With SCAN, we obtain for HfZr2WN4 [P3m1] (4.5 GPa) a D(E) averaged from about 0.2 eV below to about 0.2 eV above EF of 0.386 states/eV per atom.
Calculations on MgEr [Pm-3m] with DFT-PBE yield a D(E) averaged from about 0.2 eV below to about 0.2 eV above EF of 5.745 states/eV per atom, an average band velocity magnitude at EF of 0.668 10⁵ m/s, a near-EF spin polarization of -84.10 % and a largest on-site spin moment of 2.529 μ_B.